DFT results

1. cyclo[C(CHC)CCCHCHCH](ads) on Mo(321): rev-vdW-DF2 shortest C–Mo bond length between adsorbate and surface 2.05 Å, longest carbon-carbon bond length in the adsorbate 1.48 Å